{"formula": "Li2Mn3F8", "sg": "P-1", "xc": "r2SCAN+U", "theoretical specific energy as a cathode material for lithium batteries [Wh/kg]": 664}